DFT results

[PBEsol ΔSCF on r2SCAN+rVV10 geometries] clean β-Ga2O3(010) surface, surface Ga atom (bonded to 3 O, and to S of the adsorbate; 0.1 Å below the adsorbate-free surface's top heavy atom) beside intact adsorbed EtSH, coverage 0.73 per nm² (remark: its lab check passed, but had no case like this; the surface is metastable, as it has a lower form; its calibration, in a metal, may not carry over; at best metastable, as a reacted form is lower): core-level Ga 2p3/2 binding energy (from the vacuum level of the adsorbate-free surface, calibrated to one measured line) = 1122.78 eV
[r2SCAN ΔSCF on r2SCAN+rVV10 geometries] clean (110)-oriented GaAs surface, surface Ga atom (bonded to 2 As, and to O of the adsorbate; 0.6 Å below the adsorbate-free surface's top heavy atom) beside adsorbed atomic O, coverage 0.74 per nm² (remark: its lab check passed, but had no case like this; its calibration, in a metal, may not carry over; a bond of the surface opens): core-level Ga 2p3/2 binding energy (from the vacuum level of the adsorbate-free surface, calibrated to one measured line) = 1122.13 eV